First-principles data

According to PBE, Nb4CN3 (space group Pm-3m) (remark: doubtful) has a near-Fermi-level density of states (DOS, window half-width ≈ 0.2 eV) of 0.515 states/eV per atom. According to PW91, Nb2VN3 (space group P-3m1) has a near-Fermi-level density of states (DOS, window half-width ≈ 0.2 eV) of 0.608 states/eV per atom. At the PBE level, SnSi4CGe4 (space group R3m) (remark: doubtful) shows a near-Fermi-level density of states (DOS, window half-width ≈ 0.2 eV) of 0.063 states/eV per atom. According to PBE+D4, Li₃Mg₃Ag₂ (space group Amm2) (-1% biaxial strain in the (001) plane) has a near-Fermi-level density of states (DOS, window half-width ≈ 0.2 eV) of 0.323 states/eV per atom. At the PBEsol level, Si2CGe (space group P3m1) shows a near-Fermi-level density of states (DOS, window half-width ≈ 0.2 eV) of 0.254 states/eV per atom and a mean Fermi velocity ⟨vF⟩ of 5.606 10⁵ m/s. At the SCAN level, alpha-NbPd₃ shows a near-Fermi-level density of states (DOS, window half-width ≈ 0.2 eV) of 0.434 states/eV per atom and a mean Fermi velocity ⟨vF⟩ of 4.825 10⁵ m/s. According to PBEsol, Pb₂HfNbO₆ (space group P4/mmm) (+2.4% biaxial strain in the (110) plane, other dimensions held) has a near-Fermi-level density of states (DOS, window half-width ≈ 0.2 eV) of 0.382 states/eV per atom, a strain energy Es of 18.09 meV/atom and an average in-plane stress (tensile positive) of 8.859 GPa. According to PBE, MnCoB₂ (space group Pmn2₁) has a near-Fermi-level density of states (DOS, window half-width ≈ 0.2 eV) of 0.509 states/eV per atom, a spin polarization near the Fermi level of -45.64 % and a max. atomic spin moment ms of 1.777 μB.